According to r²SCAN+rVV10, a single Mo atom adsorbed on a pseudomorphic Zn bilayer on Cu(100) (remark: this method missed its lab check on metal adatoms; a lower site may have been missed; functionals disagree on its spin; the added element's arrangement is assumed; one such structure, met by chance) has an adsorption energy from the free atom, once it has entered or rearranged the surface of -4.839 eV.